Compound	Space group	Case	Method	Remark	Result
diamond cubic Si	Fd-3m	Au on Si's site next to Ga on Si's site, charge 0, spin 1, about C3v symmetry, nucleus: Si with 3 Si at 2.34 to 2.37 Å and 1 Ga at 2.39 Å, 4.01 Å from the atom with the most spin, mean of 3 alike	HSE06	the ground state is unsure	net spin on the atom (in its Voronoi cell) 0.026 electrons; net s spin on the atom (in its PAW sphere) 0.002 electrons; net p spin on the atom (in its PAW sphere) 0.012 electrons
hexagonal lanthana	No. 164	H-Zr pair (Hᵢ–Zr_{La}), charge +1, spin 1/2, about C1 symmetry, nucleus: Zr with 5 O at 2.05 to 2.22 Å and 1 H at 2.42 Å, part of the defect, 2.42 Å from the atom with the most spin	PBEsol on HSE06 geometries	this charge is never the stable one	net spin on the atom (in its Voronoi cell) 0.257 electrons